Simulation summary

BH3* → BH2* + H* on Ir(111) with 2.5 Me-amd per nm², 1.61 nm² cell, Me-amd: N,N'-dimethylacetamidinate by optB88-vdW//rev-vdW-DF2 (remark: the same calculation in rev-vdW-DF2 missed its lab check on clean surfaces' barriers; no saddle was found on the path; the clean surface's cell may differ in width; the clean surface's value is doubtful; further bonds break past the saddle; the top lies below the separated reactants or products) => ΔE_max of the proposed path (covered − clean surface, gas-phase reference) 0.12 eV